Task: estimate the DFT (r2SCAN) result for carbon-site selenium ($\mathrm{Se_{C}}$) in CV$_2$ (P$\bar{3}$m1, no. 164) (1 in every 9 substituted).
Answer: lattice constant a 2.936 Å, lattice constant c 4.536 Å, mean distance from the doped site to its 6 nearest neighbours 2.254 Å and change in volume per atom 4.997 %